DFT results

DFT-PBEsol gives TiNbCN (P4/mmm, #123) a lowest zone-centre optic mode frequency (negative when imaginary) of 236.6 1/cm.
DFT-r2SCAN gives the (11-20) surface of CdMnTe2 (P3m1) (9.0 Å film) (remark: not the ground state) an E_vac − E_CBM of 3.95 eV.